Fe (Im-3m, cubic), bound vacancy–nitrogen pair, ferromagnetic, N next to 5 Fe, including the vacancy's formation, N taken from NH3 with release of H2; PBEsol on rescaled RPBE geometries (remark: not checked against measurements); solution energy E_sol excluding zero-point energy 2.45 eV; solution energy including RPBE zero-point energy 2.04 eV
Ca/Zr co-substituted wurtzite Al0.75Sc0.25N with cation-site fractions of 4.17% Ca and 4.17% Zr, stress-free, one quasi-random Al32Sc12Zr2Ca2N48 cell, single domain; DFT (LDA) (remark: not checked against measurements); C11 295 GPa; C12 155 GPa; C13 136 GPa; C33 207 GPa; C44 94 GPa
CaAg2Ge2 (calcium silver germanide) (I4/mmm, tetragonal); r²SCAN+SOC + Boltzmann transport (remark: the same calculation in r2SCAN missed its lab check); electron mean free path in the a direction at 295 K, as the ρλ product over the electron-phonon resistivity 13.2 nm; c-axis electron mean free path at 295 K, ρλ/ρ_ph 14.2 nm; a-axis electron mean free path at 295 K (current-weighted average) 14.0 nm; current-weighted electron mean free path along the c axis at 295 K 14.3 nm
amorphous InGaZnO4 with 6.9 OH per nm², Al atom (in C4H10Al; bonded to 2 C, and to 2 O of the surface) of reacted AlEt3 (split into C4H10Al (on O) and C2H5 (on Ga)), coverage 0.86 per nm²; r²SCAN on r²SCAN+rVV10 geometries (remark: one small patch, and a learned potential made the glass; the surface is metastable, as it has a lower form; other products may be lower); ground-state Bader charge of Al 2.36 e; Al Bader charge (core-hole state, incl. hole charge) 2.54 e; change in adsorbate Bader electron population from the ground state to the core-hole state (overestimates electron transfer) 0.25